Within DD-PBE0 on HSE06 geometries, a Ca atom occupying an Al lattice site adjacent to a Ti atom occupying an Al lattice site in wurtzite aluminum nitride (charge -1, spin 1/2, about Cs symmetry, nucleus: Ti with 4 N at 1.90 to 2.05 Å, part of the defect and with the most spin) (remark: transition-metal guests' couplings missed their lab check; the orbital term is left out, and may be large) is found to have a dipolar hyperfine constant T for ⁴⁷Ti (A∥ = a_iso + 2T) of 15.8 MHz.
gaseous Ti(CH2Ph)Cl3⁺ (doublet, cation of: (benzyl)trichlorotitanium) was studied in ωB97X-D3(BJ), where its ZPVE equals 3.343 eV.
A La atom occupying a Hf lattice site adjacent to a Ti atom occupying a Hf lattice site in hafnium silicate (space group I4₁/amd) (q = -1) was studied in DFT (r2SCAN) (remark: such values missed their lab check), where its initial-state ΔBE(O 1s) vs. defect-free crystal (single atom at r = 1.3 Å from defect center) equals -0.47 eV, its initial-state ΔBE(O 1s) vs. defect-free crystal (single atom at r = 1.4 Å from defect center) equals -0.13 eV, its initial-state chemical shift of the O 1s binding energy with respect to the defect-free host, averaged over 2 atoms located 2.6 Å from the center of the defect equals -0.08 eV, its initial-state chemical shift of the O 1s binding energy with respect to the defect-free host, averaged over 2 atoms located 2.9 Å from the center of the defect equals -0.76 eV, its initial-state ΔBE(O 1s) vs. defect-free crystal (single atom at r = 3.2 Å from defect center) equals -0.53 eV and its initial-state chemical shift of the O 1s binding energy with respect to the defect-free host, averaged over 2 atoms located 3.3 Å from the center of the defect equals -0.17 eV.
Within ωB97M-V/SMD//B3LYP-D4 with no outer waters, [Co(C₂H₃N₃)₂(H₂O)₄]³⁺(aq) (octahedral, singlet, ligand bound by 2 ring N, protonated at ring N ×2; ligand, in any protonation state: 1,2,4-triazole) is found to have a highest occupied molecular orbital (HOMO) energy of -11.084 eV, a LUMO energy level (E_LUMO, potentially a diffuse state) of -1.059 eV, a continuum solvation energy of -1638.0 kJ/mol and a μ (center-of-mass origin) of 2.63 D.
Within hybrid DFT (HSE06), a Mg atom occupying a Ga lattice site adjacent to the F interstitial in hexagonal gallium nitride (charge -1, spin 1/2, about Cs symmetry, nucleus: Ga with 4 N at 1.94 to 1.95 Å, 4.15 Å from the atom with the most spin, mean of 2 alike) (remark: the isotropic part lacks core polarization) is found to have a principal value of A(⁶⁹Ga) closest to zero of 0.12 MHz, a middle principal value of A(⁶⁹Ga) by magnitude of -4.49 MHz and a ⁶⁹Ga principal hyperfine coupling constant (largest in magnitude) of -4.92 MHz.
Within RPBE//rev-vdW-DF2, the decomposition of chemisorbed or physisorbed CHNH₂ to surface-bound CNH₂ and H on Al/Ru-terminated RuAl(110) is found to have an activation energy from the adsorbed reactant of 0.30 eV.
Within r²SCAN+rVV10, Li-doped polar orthorhombic HfO₂ (Pca2₁) with Li on 6.25% of cation sites and charge-compensating vacancies on 4.69% of O sites (0 GPa, one Hf₃₀Li₂O₆₁ quasirandom supercell, spatially uniform +P to −P switching, cross-plane oxygen motion through Pbcm) is found to have a mean anion displacement relative to the cations of 0.793 Å and a path-averaged effective charge of an anion of -1.91 e.
Within DFT (r2SCAN), a freestanding 1.24 nm thick membrane with (111) surface orientation, made of nickel disilicide (space group Fm3̄m) (atomic layers: 12, termination: Si on Ni (both surfaces), as-cut outer layer spacing: 0.78 Å, adsorbate: N (ordered, top surface), coverage: 8 atoms/nm²) (remark: this method missed its lab check on elements' work functions; the adsorbed layer is unstable against desorbing as molecules) is found to have an average work function of the top and bottom surfaces of 5.60 eV.
Within hybrid DFT (HSE06), the P–vacancy pair (E center) in α-germanium (at the measured lattice, charge -2, spin 1/2, about Cs symmetry, nucleus: Ge with 4 Ge at 2.45 to 2.46 Å, 4.32 Å from the atom with the most spin, mean of 2 alike) (remark: probably depends on the cell's size; sensitive to the k-mesh; the isotropic part lacks core polarization) is found to have a ⁷³Ge isotropic HF parameter a of -4.35 MHz and a ⁷³Ge anisotropic hf coupling A_aniso (A∥ = A_iso + 2A_aniso) of -1.02 MHz.
An In atom (bonded to 6 O; 3.27 Å from the defect) at interstitial H (charge +1; as a hydroxyl; nearest metals Zn at 2.5 Å, In at 2.5 Å, Ga at 2.7 Å, In at 2.7 Å and In at 2.9 Å) in amorphous oxide with a metal composition of In:Ga:Zn = 2:1:1 was studied in HSE06 on r²SCAN geometries (remark: such values missed their lab check, which had only other elements; a learned potential made the glass; includes a lasting rearrangement of the glass), where its ¹¹⁵In quadrupolar coupling constant C_Q equals 126 MHz.
Within optB88-vdW//rev-vdW-DF2, the step H₂O* → OH* + H* on p-cymene-precovered Ru(101̄5) (0.6 p-cymene/nm²) (1.69 nm² cell, cymene: p-cymene) (remark: the same calculation in rev-vdW-DF2 missed its lab check on clean surfaces' barriers; the search may have missed a lower arrangement of the layer) is found to have an activation energy from the adsorbed reactant of 0.65 eV and a reverse Ea relative to isolated adsorbed products of 1.52 eV.
Within ωB97M-V/SMD//B3LYP-D4, wet-etch cleavage of the Si–P bond of SiH₂(OH)–PH₂ (Si:P cluster model) by NH₂O⁻(aq) (3 additional explicit H₂O, etchant at 1 mol L⁻¹, associative reaction path) (remark: this method missed its lab check) is found to have a G(product complex) − G(separated reactants) at 25 °C of -81.5 kJ/mol.
Within r²SCAN+rVV10, a polar o-phase (Pca21) Hf₀.₅Zr₀.₅O₂ (001) layer between two grounded Si-terminated CoSi₂ (001) contacts (8 cation planes thick, ordered alloy, fluorite-type CoSi2 strained to fit the film, abrupt single-domain model, polarization counted from cubic fluorite, with 1/2 O removed and 1/2 N added for each outermost cation at its top interface, polarized toward the top interface) (remark: not checked against measurements; the electrode is strained by up to 5.1%) is found to have an out-of-plane polarization Pz of the film's central structure, evaluated at zero field with cubic fluorite as the reference of 58.8 μC/cm², a D at the film center of 59.9 μC/cm² and an out-of-plane strain at the film center relative to bulk with the same in-plane lattice parameters of -0.1 %.
zirconium trialuminide (space group I4/mmm) (D0_23, relaxed (001)[010] shear) was studied in DFT (r2SCAN), where its Cauchy shear stress τ under 21% shear deformation equals 14.2 GPa, its Cauchy shear stress τ under 23.4% shear deformation equals 14.9 GPa, its Cauchy shear stress τ under 24.5% shear deformation equals 14.9 GPa and its Cauchy shear stress τ under 24.9% shear deformation equals 14.9 GPa.
Within r²SCAN ΔSCF, Si on B's site next to a vacancy of B in cubic BAs (space group F-43m) (charge -2, atom: Si with 4 As at 2.26 to 2.30 Å, part of the defect) (remark: such values missed their lab check; one k-point can split like atoms by about 0.3 eV; the frozen core may make Si's shifts 10 to 20% too large) is found to have a ΔEB(Si 2p) relative to Si_B (q = +1) of -1.39 eV, an initial-state Si 2p binding-energy shift with respect to the Si_B defect with charge +1 of -1.35 eV and a final-state contribution to the Si 2p core-level shift relative to Si on the B site in charge state +1 of -0.04 eV.
Within HSE06-D3(BJ) on r²SCAN+rVV10 geometries, a bilayer of HfSSe (S-Hf-Se from the bottom) on ZrS2 in AbC CaB stacking (sites lettered from the bottom, anions in capitals, strained to a common lattice) (remark: not checked against measurements; sensitive to the layer spacing, which this method didn't relax) is found to have an E_rel (reference: AbC AbC stacking) of 115.35 meV per unit cell.